Simulation summary

According to r²SCAN, Hf4ZrTiN4O6 (Cm) (at 2 GPa) has a median of the optical transition energies of 7.284 eV.

According to GGA-PBEsol, Ga6AlPSb6 (Imm2) (-1% biaxial strain parallel to (001)) (remark: doubtful: the gap is so narrow that the bands may be inverted) has an effective mass of electrons of 0.03 m0.

According to GGA-PBEsol, Sc3AlO6 (R3) has a volume per atom of 10.7 Å^3/atom.

According to r²SCAN+D3(BJ), ordered HfSe1.25S0.75 (Pm) has a volume per atom of 24.5 Å^3/atom.

According to vdW-DF-C09, Pb2CdO3 (I4/mmm) has an elastic stiffness coefficient c44 of -8.01 GPa.

According to r²SCAN, Tl2Se (P-3m1) (on the lattice of In2Se) has a bulk modulus K of 46 GPa.

According to PET-OMAD-S (machine-learned potential), Sc5In4Ge (P4/mmm) (remark: without LO-TO splitting) has a highest phonon wavenumber at q = 0 (without LO–TO splitting) of 227 1/cm.

According to MS-B86bl, Ta2Co2Al (P4/mbm) has a volume per atom of 14.2 Å^3/atom.